Calculated properties

InGaZnO4 (amorphous, low density, 4.75 g/cm³), O atom (bonded to 2 In, 1 Ga and 1 Zn; 3.72 Å from the defect) at interstitial H (charge -1; as H on metal; nearest metals Ga at 1.6 Å, Ga at 2.0 Å, Ga at 2.8 Å, Zn at 3.3 Å and In at 3.4 Å) / r2SCAN meta-GGA (remark: not checked against measurements; a learned potential made the glass; usually not the lowest form at this charge; without the cell's charged background, about 0.2 eV higher per unit of positive charge; with the core hole its sign may differ) / initial-state O 1s core-level shift (CLS) from the mean O binding energy in the defect-free film: 0.39 eV / initial-state ΔBE(O 1s) vs. the same atom without the defect: -0.33 eV